Simulation summary

| Crystal | System | Method | Remark | Result |
|---|---|---|---|---|
| GaSb | Si_Sb defect, charge -1, atom: Ga with 1 Si at 2.43 Å and 3 Sb at 2.68 to 2.69 Å, 2.4 Å from the defect | HSE06 ΔSCF on r2SCAN geometries | such values missed their lab check, which had only other elements; one k-point can split like atoms by about 0.3 eV | Ga 2p XPS chemical shift relative to the defect-free host -0.41 eV |
| amorphous In-Ga-O with In:Ga = 1:5 | Ga atom (with a share of the trapped electrons; neighbours O at 1.90, 1.90 and 1.91 Å; nearest metal In at 2.65 Å; 1.7 Å from the defect) at an O vacancy holding one H (charge -1; as H on metal; the missing O was bonded to 1 In and 2 Ga; nearest metals Ga at 1.7 Å, In at 1.8 Å, Ga at 2.2 Å, Ga at 3.2 Å and Ga at 3.3 Å) | LAK ΔSCF on r2SCAN geometries | not checked against measurements; a learned potential made the glass; metals trap two of the electrons, and in HSE06 such forms are almost never as stable as charge +1; without the cell's charged background, about 0.2 eV higher per unit of positive charge | ΔBE(Ga 2p) relative to the Ga mean in the defect-free film -0.74 eV |
| rutile TiO2 | Ga_Ti–H_i center, charge 0, atom: Ga with 6 O at 1.94 to 2.03 Å, part of the defect | HSE06 ΔSCF on r2SCAN geometries | such values missed their lab check, which had only other elements | Ga 2p core-level binding energy shift relative to substitutional Ga on the Ti site in charge state -1 0.10 eV |
| amorphous Ga-Zn-O with Ga:Zn = 5:1 | Ga atom (neighbours O at 1.80, 1.81 and 1.82 Å; H at 1.66 Å; nearest metal Ga at 3.06 Å; 1.66 Å from the defect) at an O vacancy holding one H (charge +1; as H on metal; the missing O was bonded to 3 Ga and 1 Zn; nearest metals Ga at 1.7 Å, Ga at 2.1 Å, Ga at 2.3 Å, Zn at 2.8 Å and Ga at 3.5 Å) | LAK ΔSCF on r2SCAN geometries | not checked against measurements; a learned potential made the glass; without the cell's charged background, about 0.2 eV higher per unit of positive charge | ΔBE(Ga 2p) relative to the Ga mean in the defect-free film 0.23 eV |
| Ga2O3 with an amorphous structure | Ga atom (neighbours O at 1.81, 1.87 and 1.90 Å; H at 1.59 Å; nearest metal Ga at 3.12 Å; 1.59 Å from the defect) at an O vacancy holding one H (charge +1; as H on metal; the missing O was bonded to 3 Ga; nearest metals Ga at 2.0 Å, Ga at 2.0 Å, Ga at 2.2 Å, Ga at 3.1 Å and Ga at 3.3 Å) | r2SCAN ΔSCF | not checked against measurements; a learned potential made the glass; without the cell's charged background, about 0.2 eV higher per unit of positive charge | ΔBE(Ga 2p) relative to the Ga mean in the defect-free film 0.01 eV |
| amorphous In-Ga-O with In:Ga = 3:1 | Ga atom (neighbours O at 1.82, 1.85 and 1.87 Å; H at 1.57 Å; nearest metal In at 3.24 Å; 1.57 Å from the defect) at interstitial H (charge -1; as H on metal; nearest metals Ga at 1.6 Å, In at 2.4 Å, In at 3.1 Å, In at 3.3 Å and Ga at 3.6 Å) | r2SCAN ΔSCF | not checked against measurements; a learned potential made the glass; usually not the lowest form at this charge; includes a lasting rearrangement of the glass; without the cell's charged background, about 0.2 eV higher per unit of positive charge | ΔBE(Ga 2p) relative to the Ga mean in the defect-free film 0.07 eV |